Compound, Case, Method, Remark, Lowest principal static permittivity, Middle principal static permittivity, Highest principal static permittivity
rutile TiO2 with 1 C for Ti in 8 formula units, "stress-free, space group Cm, the ideal rutile cell's axes a ≤ b, single domain at 0 K and fixed strain", LDA, "the same calculation in r2SCAN+rVV10 missed its lab check; the cell is polar, so this may be a frozen ferroelectric's response; undoped rutile TiO2 comes out much too soft", 51.9, 72.0, 87.6
rutile TiO2 with 1 In_Ti and 1 Li_i per 8-f.u. cell, "minimum-energy configuration among those tried, relaxed to σ = 0, SG P1, ideal rutile axes a ≤ b, one domain, 0 K, constant strain", r2SCAN+rVV10 with PBEsol's Born charges and ε∞, "this method missed its lab check; functionals disagree on how polar it is; the cell is polar, so this may be a frozen ferroelectric's response; undoped rutile TiO2 comes out much too soft", 46.9, 97.4, 138
anatase TiO2 co-doped with 1 Sr and 2 Ta on Ti sites per 16 formula units, "most stable of the configurations tested, unstressed C2 structure, axes as in ideal anatase with a ≤ b, single-domain constant-strain values at 0 K", GGA-PBEsol, the same calculation in r2SCAN+rVV10 missed its lab check, 27.2, 50.9, 54.6
anatase TiO2 with 1 Er for Ti and 1 interstitial H in 8 formula units, "lowest arrangement found, stress-free, space group P1, the ideal anatase cell's axes a ≤ b, single domain at 0 K and fixed strain", GGA-PBEsol, "the same calculation in r2SCAN+rVV10 missed its lab check; functionals disagree over twofold along one direction; functionals disagree on whether it's polar; the cell is polar, so this may be a frozen ferroelectric's response", 24.4, 47.6, 115
Gd-doped rutile TiO2 with 2 Gd replacing Ti and 1 O vacancy per 8 formula units, "minimum-energy configuration among those tried, relaxed to σ = 0, SG C2, ideal rutile axes a ≤ b, one domain, 0 K, constant strain", LDA, the same calculation in r2SCAN+rVV10 missed its lab check; undoped rutile TiO2 comes out much too soft, 14.1, 38.8, 50.0
perovskite CaTiO3 with 1 Ti replaced by Sc and 1 O by F in a supercell of 8 formula units, "lowest-energy configuration found, zero stress, space group P1, pseudocubic axes a ≤ b ≤ c, single-domain response at 0 K and constant strain", LDA, "the same calculation in r2SCAN+rVV10 missed its lab check; functionals disagree on how polar it is; the cell is polar, so this may be a frozen ferroelectric's response; r2SCAN+rVV10 overestimates undoped CaTiO3's permittivity", 105, 171, 242
Bi-doped rutile TiO2 with 2 Bi replacing Ti and 1 O vacancy per 12 formula units, "lowest arrangement found, stress-free, space group Pm, the ideal rutile cell's axes a ≤ b, single domain at 0 K and fixed strain", GGA-PBEsol, "the same calculation in r2SCAN+rVV10 missed its lab check; the rutile cell is partly reconstructed; the rutile cell can't hold a distortion that may lower it; a very soft mode makes the permittivity uncertain along one axis; functionals disagree on whether it's polar; the cell is polar, so this may be a frozen ferroelectric's response; undoped rutile TiO2 comes out much too soft", 30.5, 46.3, 65.1
lanthanum- and fluorine-doped TiO2 anatase (2 La in place of titanium and 2 F in place of oxygen in 8 formula units), "lowest-energy configuration found, relaxed to zero stress, space group P-1, parent anatase axes with a ≤ b, single domain at 0 K and constant strain", r2SCAN+rVV10 with PBEsol's Born charges and ε∞, this method missed its lab check; the anatase cell is partly reconstructed, 20.3, 58.4, 93.2
a (100) superlattice of rutile TiO2 and HfO2, "1 and 1 cation planes in turn, stress-free, space group Cmm2, the ideal rutile cell's axes, single domain at 0 K and fixed strain", r2SCAN+rVV10 with PBEsol's Born charges and ε∞, "this method missed its lab check; the cell is polar, so this may be a frozen ferroelectric's response; undoped rutile TiO2 comes out much too soft", 30.3, 34.0, 38.4
SrTiO3 crystallized in a perovskite lattice, "(110) film clamped to the lattice of SrMoO3, space group Cc, pseudocubic axes a ≤ b, single domain at 0 K and fixed strain", LDA, "the same calculation in r2SCAN+rVV10 missed its lab check; the cell is polar, so this may be a frozen ferroelectric's response; omits the quantum motion that keeps real SrTiO3 non-polar", 135, 264, 494
perovskite BaTiO3 with 1 Ge for Ti in 8 formula units, "stress-free, space group R3m, pseudocubic axes a ≤ b ≤ c, single domain at 0 K and fixed strain", r2SCAN+rVV10 with PBEsol's Born charges and ε∞, "this method missed its lab check; the cell is polar, so this may be a frozen ferroelectric's response", 48.0, 75.8, 75.8
perovskite GdScO3, "(001) film at -3% biaxial strain, space group P21/m, pseudocubic axes a ≤ b, single domain at 0 K and fixed strain", r2SCAN+rVV10 with PBEsol's Born charges and ε∞, not checked against measurements, 18.6, 26.2, 29.8
SrSnO3 crystallized in a perovskite lattice, "(111)-oriented film under +2% biaxial strain, space group P21/c, pseudocubic axes with a ≤ b ≤ c, single domain, 0 K, constant strain", LDA, not checked against measurements, 15.3, 17.0, 18.5
tellurium-alloyed rutile TiO2 containing 2 Te in place of Ti per 8 formula units, "one quasi-random Cm cell relaxed to zero stress and then held at fixed strain, undistorted rutile axes a ≤ b, single domain at 0 K", LDA, "the same calculation in r2SCAN+rVV10 missed its lab check; the cell is polar, so this may be a frozen ferroelectric's response; undoped rutile TiO2 comes out much too soft", 109, 156, 221
rutile TiO2 with 1 Ti replaced by Be and 2 by Sb in a supercell of 8 formula units, "minimum-energy configuration among those tried, relaxed to σ = 0, SG P1, ideal rutile axes a ≤ b, one domain, 0 K, constant strain", LDA, "the same calculation in r2SCAN+rVV10 missed its lab check; the rutile cell is partly reconstructed; the cell is polar, so this may be a frozen ferroelectric's response; undoped rutile TiO2 comes out much too soft", 22.8, 35.5, 47.0
anatase TiO2 co-doped with 4 Al and 4 Ta on Ti sites per 8 formula units, "lowest-energy configuration found, relaxed to zero stress, space group P2/c, parent anatase axes with a ≤ b, single domain at 0 K and constant strain", GGA-PBEsol, the same calculation in r2SCAN+rVV10 missed its lab check, 12.5, 13.5, 14.7
rutile TiO2 with 1 N for O and 1 interstitial H in 16 formula units, "lowest arrangement found, stress-free, space group Cm, the ideal rutile cell's axes a ≤ b, single domain at 0 K and fixed strain", GGA-PBEsol, "the same calculation in r2SCAN+rVV10 missed its lab check; the rutile cell can't hold a distortion that may lower it; the cell is polar, so this may be a frozen ferroelectric's response; undoped rutile TiO2 comes out much too soft", 142, 286, 492
Ruddlesden-Popper Sr4Zr3O10, "stress-free, space group P21/c, the ideal Ruddlesden-Popper cell's axes a ≤ b, single domain at 0 K and fixed strain", LDA, the Ruddlesden-Popper cell can't hold tilts that may lower it, 20.7, 27.9, 32.6
rutile-based superlattice of TiO2 and GeO2 layered parallel to the (110) plane, "2 and 2 cation planes in turn, stress-free, space group Pmma, the ideal rutile cell's axes a ≤ b, single domain at 0 K and fixed strain", r2SCAN+rVV10 with PBEsol's Born charges and ε∞, this method missed its lab check; the soft mode is very sensitive to the pseudopotentials; undoped rutile TiO2 comes out much too soft, 26.3, 46.6, 132
Al-doped rutile TiO2 with 2 Al replacing Ti and 1 O vacancy per 12 formula units, "one quasi-random cell, stress-free, space group P1, the ideal rutile cell's axes a ≤ b, single domain at 0 K and fixed strain", GGA-PBEsol, "the same calculation in r2SCAN+rVV10 missed its lab check; the cell is polar, so this may be a frozen ferroelectric's response; undoped rutile TiO2 comes out much too soft", 73.8, 206, 268
rutile TiO2, "(111) film clamped to the lattice of WO2, space group C2/c, the ideal rutile cell's axes a ≤ b, single domain at 0 K and fixed strain", r2SCAN+rVV10 with PBEsol's Born charges and ε∞, this method missed its lab check; undoped rutile TiO2 comes out much too soft, 44.4, 85.1, 141
rutile TiO2 with 1 Mg for Ti and 2 F for O in 8 formula units, "lowest arrangement found, stress-free, space group C2/m, the ideal rutile cell's axes a ≤ b, single domain at 0 K and fixed strain", GGA-PBEsol, the same calculation in r2SCAN+rVV10 missed its lab check; a very soft mode makes the permittivity uncertain along one axis; functionals disagree over twofold along one direction; undoped rutile TiO2 comes out much too soft, 46.4, 127, 493
TiO2 (rutile), "commensurately strained (111) film on RuO2, single Cm domain at 0 K, indexed on the ideal rutile cell with a ≤ b, fixed-strain boundary conditions", LDA, the same calculation in r2SCAN+rVV10 missed its lab check; its symmetry isn't settled; undoped rutile TiO2 comes out much too soft, 76.1, 209, 468
rutile TiO2 with 1 Sn for Ti in 8 formula units, "(001) film at -2% biaxial strain, space group Immm, the ideal rutile cell's axes a ≤ b, single domain at 0 K and fixed strain", LDA, the same calculation in r2SCAN+rVV10 missed its lab check; functionals disagree over twofold along one direction; functionals give different space groups; undoped rutile TiO2 comes out much too soft, 138, 157, 275